Crystal & Space group & System & Method & Emission width at 300 K (hole capture at charge -2) [eV] \\
\hline
B-Ta2O5 & C2/c & interstitial O & r2SCAN with HSE06 band edges & 0.63 \\